Calculated properties

| Formula | Symmetry | Functional | Elastic constant C44 [GPa] | Poisson's ratio (Hill average) | Vickers hardness (empirical estimate) [GPa] | Longitudinal speed of sound in a polycrystal [km/s] | Transverse speed of sound in a polycrystal [km/s] | Elastic Debye temperature [K] |
|---|---|---|---|---|---|---|---|---|
| tetragonal Al3N2P | I-4m2 | PET-OMAD-S (machine-learned potential) | 92.99 | 0.297 | 10.17 | 8.915 | 4.793 | 674.0 |